Computed values

| crystal | case | theory | remark | solution energy relative to bixbyite Gd<sub>2</sub>O<sub>3</sub> and monoclinic HfO<sub>2</sub> [eV per Gd] | Δ(E<sub>vac</sub>,near − E<sub>vac</sub>,far) on doping (faces near to and far from the dopants) [eV] |
|---|---|---|---|---|---|
| a free-standing (001) film of 6 cation layers cut from antipolar orthorhombic (Pbca) Hf0.5Zr0.5O2 | indexed on a 10.0 × 5.2 × 5.1 Å cell, Hf and Zr in alternate planes, bare, doped with 2 Gd for Hf and 1 O vacancy per 53 Å² cell, dopants in the second cation layer | r2SCAN+rVV10 | not checked against measurements; includes a lasting rearrangement of the host | -0.313 | 1.12 |